{"formula": "Au2HgGeS4", "sg": "Pmn21", "xc": "r2SCAN meta-GGA", "calculated bandgap energy [eV]": 1.04}
{"formula": "double perovskite La2FeCoO6 (11-20) surface", "sg": "R-3, no. 148", "case": "5.4 Å thick film", "xc": "HSE06 hybrid DFT", "calculated bandgap energy [eV]": 2.37}